Task: estimate the ωB97X-D3(BJ) result for the activated complex in the gas-phase protolytic reaction IrF$_{6}$ + HN(CH$_{3}$)$_{2}$ → Ir(N(CH$_{3}$)$_{2}$)F$_{5}$ + HF (quartet path).
Answer: magnitude of the imaginary vibrational frequency 234 cm^-1, sum of Hirshfeld charges on the atoms of the first reactant -0.38 e and integrated spin density on the atoms of reactant 1 2.06

Q: What does transition-state theory on r2SCAN+rVV10 give for (1-ethyl-1,4-cyclohexadiene)(ethylbenzene)ruthenium adsorbed on W (110), bare (in-plane cell area 1.13 nm²) (remark: crowded by its periodic images; the adsorbed molecule has a nearly broken bond)?
A: The Arrhenius E$_{a}$ for molecular desorption at 250 °C is 5.80 eV, the lg(A/s⁻¹) for desorption of the undissociated molecule, T = 250 °C is 21.0, the lg(k$_{des}$/s⁻¹), molecular desorption, T = 150 °C is -48.1, the lg(k$_{des}$/s⁻¹), molecular desorption, T = 250 °C is -34.9, the lg(k$_{des}$/s⁻¹), molecular desorption, T = 350 °C is -26.0 and the lg(k$_{des}$/s⁻¹), molecular desorption, T = 450 °C is -19.5.

Q: What does DD-r2SCAN give for interstitial titanium in diamond cubic elemental silicon (Fd-3m, cubic) (spin magnetic moments of 2 and 3 μB in charge states +2 and +1, respectively) (remark: this level is far from its measurements; such values missed their lab check)?
A: The vertical emission energy for radiative electron capture at charge state +2 is 1.02 eV, the E$_{opt}$ (vertical), electron photoionization to the conduction band from charge +1 is 1.14 eV and the E$_{abs}$ for hole photoemission to the valence band from q = +2 (vertical) is 0.12 eV.

Task: estimate the DFT (r2SCAN) result for Ru migration by the vacancy mechanism in NiAl (Pm-3m) (on Ni's site, paired with a vacancy of Ni).
Answer: Q$_{Bader}$(Ru), lowest-energy state -3.14 e, local magnetic moment on Ru in the most stable configuration 0.0 μ_B, ground-state relaxation volume 0.7 Å3, shortest Ru-Al distance in the lowest-energy state 2.51 Å and shortest Ru-Ni distance in the lowest-energy state 2.86 Å

Task: estimate the harmonic transition-state theory on r2SCAN+rVV10//rev-vdW-DF2 result for the reaction Ta(CH3NCH2)(N(CH3)2)* → Ta(N(CH3)2)* + CH3NCH2* on Si-terminated TaSi2(10-12) (remark: the same calculation in rev-vdW-DF2 missed its lab check on barriers; the saddle has no imaginary mode on a rigid slab; the barrier may be too low, as DFT didn't follow the whole path).
Answer: log10 of the forward rate coefficient in s⁻¹ at 200 °C -1.4, log10 of the forward rate coefficient in s⁻¹ at 300 °C 1.2, log10 of the forward rate coefficient in s⁻¹ at 400 °C 2.9 and log10 of the reverse rate coefficient in s⁻¹ per surface site at 300 °C, for unit coverages of the reacting species 1.5

Task: estimate the DFT (r2SCAN) result for an O atom (bonded to 1 In, 2 Ga and 1 Zn; 3.48 Å from the defect) at interstitial H (charge -1; as H on metal; nearest metals In at 1.8 Å, Ga at 1.9 Å, Zn at 3.3 Å, In at 3.4 Å and In at 3.4 Å) in a-In–Ga–Zn–O with cation ratio In:Ga:Zn = 2:2:1 (remark: not checked against measurements; a learned potential made the glass; usually not the lowest form at this charge; includes a lasting rearrangement of the glass; without the cell's charged background, about 0.2 eV higher per unit of positive charge; with the core hole its sign may differ).
Answer: initial-state oxygen 1s core-electron binding energy minus its mean value in the film without defects -0.16 eV and initial-state O 1s core-level shift (CLS) from the same atom's binding energy in the pristine structure -0.38 eV

Task: estimate the LAK on r2SCAN geometries result for a Zn atom (bonded to 4 O; 2.36 Å from the defect) at interstitial H (charge -1; as a hydroxyl; nearest metals Zn at 2.4 Å, Ga at 2.4 Å, Ga at 2.5 Å, Ga at 2.6 Å and In at 2.7 Å) in InGaZnO$_{4}$ in a low-density amorphous state at 5.53 g/cm³ (remark: such values missed their lab check; a learned potential made the glass; metals trap two of the electrons, and in HSE06 such forms are almost never as stable as charge +1; includes a lasting rearrangement of the glass).
Answer: ⁶⁷Zn quadrupolar coupling constant C_Q 15.6 MHz

Q: What does ωB97M-V//ωB97X-D3(BJ) give for the dissociative attachment process e + HNiPr$_{2}$ → H + (CH$_{3}$)$_{2}$CHNHCH(CH$_{2}$)CH$_{3}$⁻ in the gas phase (parent molecule: diisopropylamine) (remark: not checked against measurements)?
A: The 0 K thermochemical threshold energy is 3.94 eV.

Q: What does harmonic transition-state theory on optB88-vdW//rev-vdW-DF2 give for cleavage of hydrogen from surface-bound CH$_{3}$C(CH$_{2}$)N, with CH$_{3}$C(CH)N and H both staying adsorbed, on Mo$_{3}$Si(110) terminated by silicon (remark: the same calculation in rev-vdW-DF2 missed its lab check on barriers)?
A: The log10 of the forward rate coefficient in s⁻¹ at 200 °C is 3.7, the log10 of the forward rate coefficient in s⁻¹ at 300 °C is 5.3, the log10 of the forward rate coefficient in s⁻¹ at 400 °C is 6.5 and the log10 of the reverse rate coefficient in s⁻¹ per surface site at 300 °C, for unit coverages of the reacting species is 6.2.

Q: What does DFT (r2SCAN) give for a Zn atom (bonded to 4 O at 1.91 to 2.04 Å) in amorphous In-Ga-Zn oxide (In:Ga:Zn = 4:2:3) (defect-free, quenched sample 5) (remark: such values missed their lab check; a learned potential made the glass)?
A: The ⁶⁷Zn quadrupolar coupling constant C_Q is -18.5 MHz and the asymmetry parameter η of the electric field gradient tensor is 0.21.

Q: What does optB88-vdW//r2SCAN+rVV10 give for a full inhibitor layer of benzotriazole (bound by benzotriazole + OH* → C6H4N3* + H2O) on a-SiO$_{2}$ slab with 4.1 surface OH per nm² (grafting density 2.1 molecules/nm², 1.45 nm² simulation cell) (remark: r2SCAN+rVV10 missed its lab check on layers' densities and losses; one patch of a glass that a learned potential made; the full layer is unfavourable at 200 °C and 100 Pa; the slab has a lower form)?
A: The mean reaction energy per molecule is 0.10 eV and the reaction energy for reinstating the most weakly bound molecule in the layer is 0.20 eV.

Task: estimate the RPBE//rev-vdW-DF2 result for the loss of one H atom from adsorbed HCO to the Rh(111) surface, leaving CO* and H* (remark: not checked against measurements).
Answer: reaction energy E$_{rxn}$, non-interacting separate adsorbates -1.15 eV

Task: estimate the unimolecular rate theory on r2SCAN-D4//PBE0-D3(BJ) result for gaseous RhF4 (10 Pa in a N$_{2}$ background of 100 Pa) (remark: the same calculation in ωB97M-V missed its lab check on main-group rates).
Answer: log10 of an upper bound on the summed rates of all one-step unimolecular decomposition channels in s⁻¹ at 100 °C -29.3, log10 of an upper bound on the summed rates of all one-step unimolecular decomposition channels in s⁻¹ at 200 °C -20.1, log10 of an upper bound on the summed rates of all one-step unimolecular decomposition channels in s⁻¹ at 300 °C -14.2, log10 of an upper bound on the summed rates of all one-step unimolecular decomposition channels in s⁻¹ at 400 °C -10.2 and lower bound on decomposition temperature T$_{dec}$, defined by a total one-step unimolecular rate of 0.01 s⁻¹ 795 °C

Task: estimate the r2SCAN+rVV10//rev-vdW-DF2 result for the reaction CH3N(CH2)CH2* → CH3N(CH)CH2* + H* on Al/Rh-terminated RhAl(110) (remark: not checked against measurements).
Answer: reaction energy E$_{rxn}$, non-interacting separate adsorbates 0.03 eV

Task: estimate the r2SCAN-D4/SMD//B3LYP-D4 result for the aqueous cleavage of the Si-O bond of Si(CH2SiH3)(OH)2-OSiH3 (a cluster model of a low-k film or a silane's monolayer) by acid hydrolysis with H3O⁺ (3 further explicit waters, etchant at 1 mol/L, associative path) (remark: this method missed its lab check; the change with temperature is unreliable; probably too high, as the hydronium must stay beside the bond).
Answer: common logarithm of the transition-state theory (TST) rate per bond per second in 1 molar etchant at 80 °C -3.0 and common logarithm of the transition-state theory (TST) rate per bond per second in 1 molar etchant at 160 °C -2.0

Q: What does RPBE on r2SCAN geometries give for a molybdenum atom occupying a tantalum lattice site in trigonal ditantalum carbide (P-3m1, trigonal) (remark: not checked against measurements)?
A: The dissolution energy of Mo with elemental bulk Mo and Ta as reference states is 0.79 eV.

Q: What does optB88-vdW//rev-vdW-DF2 give for transfer of CH$_{3}$CH from adsorbed Ru(CH$_{3}$CH) to the Ru(10-11) surface, leaving a Ru adatom (remark: this method puts whole depositions too far uphill)?
A: The reaction energy E$_{rxn}$, non-interacting separate adsorbates is -0.28 eV.

Q: What does ωB97M-V without VV10//ωB97X-D3(BJ) give for gaseous In(hmds) (name: (bis(trimethylsilyl)amido)indium)?
A: The magnitude of the dipole moment is 0.86 D.

Task: estimate the hybrid DFT (HSE06) result for hexagonal intermetallic Mg$_{3}$Pd (P6$_{3}$/mmc, hexagonal) (structure optimized with r2SCAN).
Answer: (ρ₀λ)_a, constant mean free path 9.93 ×10⁻¹⁶ Ω m², ρ₀λ product along c (constant mean free path approximation) 8.83 ×10⁻¹⁶ Ω m² and product of bulk resistivity and electron mean free path ρ$_{0λ}$ (constant λ, conductivity averaged over directions) 9.53 ×10⁻¹⁶ Ω m²

Task: estimate the DFT (r2SCAN) result for Sc-doped wurtzite AlN with Sc on 27.1% of cation sites (film orientation (0001), +1% biaxial strain, single quasi-random Al$_{35}$Sc$_{13}$N$_{48}$ supercell, mono-domain) (remark: not checked against measurements).
Answer: d33,f (clamped film, out-of-plane) 11.39 pm/V

Q: What does r2SCAN on r2SCAN+rVV10 geometries give for a free-standing (0001) film of 4 cation layers cut from wurtzite (P63mc) GaN (2×2 cell, with 3 × (F⁻ added on the positive face and H⁺ added on the negative face) per 35 Å² cell) (remark: not checked against measurements; sensitive to the arrangement of H)?
A: The vacuum-level shift on going from the negatively to the positively polarised face is 3.22 eV.

Q: What does DFT (r2SCAN) give for the Σ5 (110)/(7-10)[001] asymmetric tilt grain boundary in rock-salt TiN (remark: may depend on the cell's size)?
A: The site-to-nucleus distance of the largest interstitial site is 2.35 Å.

Task: estimate the HSE06 on r2SCAN geometries result for an O atom (bonded to 3 In and 1 Ga; 2.90 Å from the defect) at interstitial H (charge -1; as H on metal; nearest metals In at 1.9 Å, In at 2.2 Å, In at 2.5 Å, In at 2.6 Å and Zn at 3.2 Å) in a-In–Ga–Zn–O with cation ratio In:Ga:Zn = 4:1:1 (remark: such values missed their lab check; a learned potential made the glass; usually not the lowest form at this charge; includes a lasting rearrangement of the glass).
Answer: ¹⁷O quadrupole coupling constant (C_Q) -3.22 MHz

Task: estimate the r2SCAN-D4//ωB97X-D3(BJ) result for the GaF$_{3}$ + GaF$_{3}$ fragmentation channel of gas-phase (GaF$_{3}$)2 (remark: not checked against measurements).
Answer: bond strength (BDE, 0 K) 1.83 eV